DFT results

| Formula | Symmetry | Theory | Result |
|---|---|---|---|
| AgZn6Ga5 | Pmmm | DFT (r2SCAN) | R(450 nm) 78 %; R(550 nm) 78 %; R(633 nm) 78 %; R(650 nm) 78 % |
| LaCuZn | P-62m | DFT (r2SCAN) | bare intraband plasma frequency ħω_p 3.77 eV; lowest unscreened intraband plasma energy over electric-field directions 3.19 eV; lowest plasmon frequency 11.92 eV; Q_LSP (−ε′/ε″) at 633 nm 0.35; total solar absorptance of an opaque surface 35 %; VLT (10 nm film) 25 % |
| InZr4Te8 | R-3m | r²SCAN+rVV10 | ε′(633 nm) 2.0; imaginary part of the dielectric function at 633 nm 8.4 |
| RhNb4S8 | P63/mmc | DFT (r2SCAN) | spectral position of the reflectivity minimum 580 nm; dip reflectance 31 % |